DFT results

Crystal  Symmetry  System  Theory  Remark  Result
BaTl₂  P6₃/mmc  holes  r2SCAN + SOC  The undoped crystal's own electrons and holes change the coefficient by 10 μV/K or more up to 10²⁰ per cm³ at 300 K, up to 10²⁰ at 600 K and up to 10²¹ at 900 K, and the second set's often at heavier doping and lower temperature too. Those values, of which some even have their sign reversed, hang on the overlap, and on giving electrons and holes the same relaxation time. r2SCAN can close a real gap. HSE06 gives these bands no gap  Seebeck coefficient S at room temperature and doping concentration 1e+20 cm⁻³ 9 uV/K
HgCd₂O₃  Imm2  electron transport  HSE06 + SOC  -  Seebeck coefficient S at room temperature and doping concentration 1e+18 cm⁻³ -178 uV/K; Seebeck coefficient S at room temperature and doping concentration 1e+19 cm⁻³ -63 uV/K
LiTa3O8  P21/c  holes  HSE06 + SOC  -  Seebeck coefficient S at room temperature and doping concentration 1e+21 cm⁻³ 97 uV/K
Mg₃(BO₃)F₃  P6₃/m  holes  HSE06 + SOC  The holes are so heavy that they may hop rather than move in bands, which the calculation assumes  Seebeck coefficient S at room temperature and doping concentration 1e+18 cm⁻³ 916 uV/K; Seebeck coefficient S at room temperature and doping concentration 1e+19 cm⁻³ 718 uV/K; Seebeck coefficient S at room temperature and doping concentration 1e+20 cm⁻³ 519 uV/K; Seebeck coefficient S at room temperature and doping concentration 1e+21 cm⁻³ 319 uV/K